| Crystal | Space group | Case | Functional | Remark | Result |
|---|---|---|---|---|---|
| aqueous-phase complexation reaction Ti(OH)4(H2O)2 + H2NSO3⁻ + H⁺ ⇌ Ti(H2NSO3)(OH)3(H2O)2 + H2O | - | ligand, in any protonation state: sulfamate | PBE0-D3(BJ)/SMD//B3LYP-D4 with no outer waters and a literature proton hydration energy | not checked against measurements, and ωB97M-V/SMD's mean absolute error on binding constants is 8.1 log units | log K at 25 °C 5.3 |
| the reaction CH4* → CH3* + H* on Mo(321) precovered with 5.4 C per nm² | - | 1.11 nm² cell | harmonic transition-state theory on rev-vdW-DF2 | this method missed its lab check on clean surfaces' barriers; the surface itself rearranges; the layer rearranges into a lower form than its reference; the layer has a lower arrangement that the search missed; counts from the reactant's rearranged layer | log10 of the forward rate constant in s⁻¹ at 200 °C 9.4; log10 of the forward rate constant in s⁻¹ at 300 °C 10.0; log10 of the forward rate constant in s⁻¹ at 400 °C 10.4; lg(k_rev/s⁻¹) at 300 °C, site-normalised, unit coverages -0.7 |
| interstitial Cl in amorphous In-Zn oxide (In:Zn = 1:1) | - | at a site where it rests at charge -1 as a chloride ion, with Cl bonded to Zn at 2.56 Å, In at 2.62 Å, In at 2.80 Å, Fermi level at the conduction band minimum, against ½Cl2 | DD-PBE0 | a learned potential made the glass; not checked against measurements; one site in one model; includes a lasting rearrangement of the glass | ΔEf (charge -1) -0.50 eV |
| a-InGaZnO4 at a low density of 5.53 g/cm³ | - | Zn atom (bonded to 4 O; to 5 O without the defect; 3.81 Å from the defect) at an O vacancy (charge 0; the missing O was bonded to 2 In and 1 Ga; nearest metals In at 1.5 Å, In at 2.0 Å, Ga at 2.9 Å, Ga at 3.2 Å and In at 3.2 Å) | r²SCAN | such values missed their lab check; a learned potential made the glass | ⁶⁷Zn quadrupolar coupling constant C_Q -21.7 MHz; asymmetry parameter of the nuclear quadrupole interaction 0.44 |
| YNi2Ge2 | I4/mmm | - | RPBE | not checked against measurements | EPC constant λ 0.434; transport electron-phonon coupling constant λtr along a 0.514; λtr,c 0.423; ωln (log-averaged phonon frequency) 11.9 meV |
| TaC (tantalum monocarbide) | Fm-3m | substitutional Ru impurity at the Ta site | r²SCAN | - | partial charge on ruthenium from Bader analysis 0.72 e; magnetic moment on the Ru atom 0.0 Bohr magnetons; V_rel -1.4 Å³; minimum Ru-C distance 2.24 angstrom |
| antipolar o-ZrO2 (100) film (Pbca, freestanding, 6 cation layers thick) | - | 10.1 × 5.3 × 5.1 Å cell setting, -1.5% equibiaxial strain, adsorbate-free | r2SCAN+rVV10 | not checked against measurements; the k-mesh can miss a band edge | mean IE of the two faces 7.37 eV; E_vac − E_CBM averaged over both faces 3.20 eV; computed energy band gap (counting any surface states) 4.17 eV |
| pristine Cu(111) | - | reaction C5H9O2* + H2O → tBuCOOH + OH* at a full inhibitor layer of pivalic acid (bound by tBuCOOH → C5H9O2* + ½ H2; 3.4 per nm²), 1.48 nm² supercell | optB88-vdW//r2SCAN+rVV10 | r2SCAN+rVV10 missed its lab check on layers' densities and losses | adsorbed-product state energy with respect to the isolated reactants -0.31 eV; reaction energy from the separated reactants to the separated products 0.77 eV; by-product desorption energy 1.07 eV |
| Al(EtCp)I2 adsorbed on Al/Co-terminated CoAl(110) | - | - | rev-vdW-DF2 | this method missed its lab check on binding energies; a bond is so stretched that an adsorbate may be little more than its pieces; some starts fell apart, so it may be short-lived | harmonic Gibbs free energy of adsorption at 10 Pa and 200 °C -2.61 eV; harmonic Gibbs free energy of adsorption at 10 Pa and 300 °C -2.28 eV; harmonic Gibbs free energy of adsorption at 10 Pa and 400 °C -1.96 eV |
| SiH-Si bond cleavage on model Si(100) (under the dimer of a Si9 cage, H caps, etchant: OH⁻, solvent: water) | - | microsolvated by 3 extra waters, 1 mol/L etchant, associative route | PBE0-D3(BJ)/SMD//B3LYP-D4 | this method missed its lab check; the change with temperature is unreliable | log₁₀(k_TST/s⁻¹) per bond (80 °C, [etchant] = 1 M) 3.2 |
| H:Si(001)-2×1 | - | band of the twist of SiH2 bonded to two Si (2 modes per cell) at the reacting site before the step H* + H* → H2(g) (with one atom from each of two neighbouring top atoms that aren't dimerised (SiH-H and SiH-H); each site atom also has an outer H), cell area 2.4 nm² | r2SCAN+rVV10 | - | harmonic wave number of the lowest-energy mode in the band 602 cm-1; highest harmonic frequency in the band 606 cm-1 |
| Ru(C2H5)Cp(CO)2 adsorbed on Ru(0001) precovered with 3.8 NH per nm² | - | surface cell area 1.59 nm² | r2SCAN+rVV10//rev-vdW-DF2 | the same calculation in rev-vdW-DF2 missed its lab check on clean surfaces | adsorption energy ΔE_ads (exothermic negative) -2.76 eV; change in adsorption energy relative to the clean surface (positive = weaker binding) 0.56 eV |
| Fe–Te pair (neutral atoms, isolated) | - | lowest-energy electronic solution found, vs. two non-interacting atoms | scalar-relativistic LDA | not checked against measurements | interatomic potential energy U(r) at r = 0.7 Å 637.8 eV; interatomic potential energy U(r) at r = 0.8 Å 391.8 eV; interatomic potential energy U(r) at r = 0.9 Å 247.8 eV; interatomic potential energy U(r) at r = 1 Å 157.8 eV; interatomic potential energy U(r) at r = 1.1 Å 98.29 eV; interatomic potential energy U(r) at r = 1.2 Å 61.70 eV |
| monoclinic hafnium dioxide | - | interstitial Fe, charge -1, spin 1/2, about C1 symmetry, nucleus: Hf with 7 O at 2.05 to 2.30 Å and 1 Fe at 2.62 Å, 2.62 Å from the atom with the most spin | HSE | - | net spin within the atom's Voronoi cell -0.087 electrons; l = 0 projected spin population in the atom's PAW sphere -0.001 electrons; p-orbital spin population in the atom's PAW sphere -0.002 electrons; d-orbital spin population in the atom's PAW sphere -0.077 electrons |
| Si3N4 (trisilicon tetranitride) | - | knocked-on nitrogen atom, β-Si3N4 structure, on a threefold axis, bonded to 3 Si, 182-atom cell at 0 K, kicked along [-0.73 0.22 0.51 1], 40° from pointing at a bonded neighbour, on a line that passes 0.4 Å from the Si atom 4.3 Å ahead, one trajectory after a recoil of 15.7 eV | PBEsol on r2SCAN geometries | not checked against measurements | stored energy E_stored of the displacement damage after structural relaxation 5.68 eV |
| hexagonal gallium(III) nitride | - | defect pair of a Ga vacancy and a substitutional O impurity at the N site, most stable configuration of each charge state | r²SCAN | not checked against measurements | Ω_rel for q = -1 with EF at the valence-band maximum 1.2 Å³; defect relaxation volume in charge state -1 at EF = E_CBM -4.5 Å³; dE_f/dε_∥ ((001) biaxial strain, tension positive, charge state -1, EF = E_VBM) 2 meV/%; strain derivative of the defect formation energy for uniaxial stress along [100] (tensile strain positive), charge state -1, EF at the VBM, minimum over defect orientations -18 meV/%; formation energy change per unit tensile strain under [100] uniaxial stress, highest value over orientations, q = -1, EF at the valence band maximum 29 meV/% |
| reaction H2* + F* → HF* + H* on N-terminated ε-TaN(10-11) | - | - | rev-vdW-DF2 | a reactant or product has no intact minimum | stretched H–H distance of the dissociating bond in the transition state 1.02 angstrom; TS H···F distance (bond formation) 1.19 angstrom; absolute value of the transition-state imaginary frequency, frozen slab 790 cm-1; Bader charge on the adsorbate in the transition state (net) -0.66 e |
| P substituting for one Ta atom at a depth of 0.8 Å in Si-terminated TaSi2(10-12) | - | optimized geometry has P off its nominal site | r2SCAN+rVV10 on rescaled rev-vdW-DF2 geometries | the same calculation in rev-vdW-DF2 missed its lab check on pure metals | E_form(P_Ta) with respect to PH3(g) − 3/2 H2(g) and solid Ta 1.76 eV |
| hexagonal 2H-WSe2 (P63/mmc) with Se sites 1.56% occupied by As (5.0×10²⁰ dopants/cm³) | - | layered bulk crystal, periodic neutral dopants, pristine r2SCAN+rVV10 cell, no SOC | TASK on r2SCAN+rVV10 geometries | not checked against measurements | no. of itinerant holes per dopant atom 1 |
| gaseous SeO2 | - | name: selenium dioxide | ωB97M-V//ωB97X-D3(BJ) | - | ionization energy without geometry relaxation 11.86 eV; adiabatic electron affinity (AEA) 1.94 eV |
| Cl-loss channel forming CoCl(C2H4)⁻ in DEA to gaseous CoCl2(C2H4) | - | - | r2SCAN-D4//ωB97X-D3(BJ) | not checked against measurements | Eth (thermochemical, 0 K) 1.89 eV |
| gas-phase reaction Hf(CH3O)(MeCp)2(CH3) + Si(NH2)4 → Hf(NHSi(NH2)3)(MeCp)2(CH3) + CH3OH | - | second reactant: a molecular model of an amino group; surface modeled: silicon nitride | transition-state theory with Eckart tunneling on r2SCAN-D4//ωB97X-D3(BJ) | not checked against measurements | log₁₀[k∞(100 °C)/(cm³ molec⁻¹ s⁻¹)] -25.3; log₁₀[k∞(200 °C)/(cm³ molec⁻¹ s⁻¹)] -23.5; log₁₀[k∞(300 °C)/(cm³ molec⁻¹ s⁻¹)] -22.2; log₁₀[k∞(400 °C)/(cm³ molec⁻¹ s⁻¹)] -21.4 |
| alpha-quartz silicon dioxide | - | defect pair of an O vacancy and a substitutional As impurity at the Si site, spin magnetic moments of 1 and 0 μB in charge states 0 and -1, respectively | r²SCAN | this method missed its lab check | charge-state transition level (0/-) referenced to the VBM 4.56 eV; charge-state transition level (0/-) under the CBM 2.05 eV |
| gas-phase reaction CH3CHCHN(CH3)CH3 → CH3N(CH3)CHCHCH2 + H | - | - | RPBE//PBE0-D3(BJ) | not checked against measurements | molar reaction enthalpy at 298 K 320.4 kJ mol⁻¹ |